Computed values

the reaction Mo(PhEt)* + O* → Mo(cyclo[C(CHCH3)CHCHCHCHCH])* + OH* on Mo(321), PhEt: ethylbenzene | harmonic transition-state theory on optB88-vdW//rev-vdW-DF2 (remark: the same calculation in rev-vdW-DF2 missed its lab check on barriers; an adsorbate's ring lies on the surface, and has nearly left its metal) | log10 of the forward rate constant in site⁻¹ s⁻¹ at 200 °C and unit coverages: -4.4 | log10 of the forward rate constant in site⁻¹ s⁻¹ at 300 °C and unit coverages: -1.3 | log10 of the forward rate constant in site⁻¹ s⁻¹ at 400 °C and unit coverages: 0.9
reaction HI* → H* + I* on Rh(111) precovered with 2.5 Me-amd per nm², 1.57 nm² cell, Me-amd: N,N'-dimethylacetamidinate | harmonic transition-state theory on RPBE//rev-vdW-DF2 (remark: the saddle is mainly another motion than the bond's breaking; the reactant is unbound in this method, so this means little) | log10(k<sub>f</sub>/s⁻¹) at 200 °C: 11.7 | log10(k<sub>f</sub>/s⁻¹) at 300 °C: 11.9 | log10(k<sub>f</sub>/s⁻¹) at 400 °C: 12.0
Ir(Me-amd)(CO)<sub>2</sub>* → Ir(CH<sub>3</sub>NC(CH<sub>3</sub>)NCH<sub>2</sub>)(CO)<sub>2</sub>* + H* on Ir(111) with 15.5 Zn nm⁻² preadsorbed, 1.61 nm² cell, Me-amd: N,N'-dimethylacetamidinate | harmonic transition-state theory on optB88-vdW//rev-vdW-DF2 (remark: the same calculation in rev-vdW-DF2 missed its lab check on clean surfaces' barriers; may be too fast, as any rise to the separated fragments isn't counted) | log10(k<sub>f</sub>/s⁻¹) at 200 °C: -3.3 | log10(k<sub>f</sub>/s⁻¹) at 300 °C: -0.6 | log10(k<sub>f</sub>/s⁻¹) at 400 °C: 1.3 | log10 of the probability of reaction per surface impingement from the gas at 300 °C: -8.2